DFT results

formula; symmetry; case; functional; remark; isotropic ⁴⁷Ti hyperfine coupling a [MHz]; axial ⁴⁷Ti hyperfine coupling b (A∥ = a + 2b) [MHz]
rutile TiO2; P42/mnm; Al on Ti's site next to a vacancy of O, charge +2, spin 1/2, about C1 symmetry, nucleus: Ti with 6 O at 1.86 to 2.08 Å, 4.31 Å from the atom with the most spin; r2SCAN on HSE06 geometries; in a test radical the isotropic part was over 25% off the all-electron value; -1.83; -0.27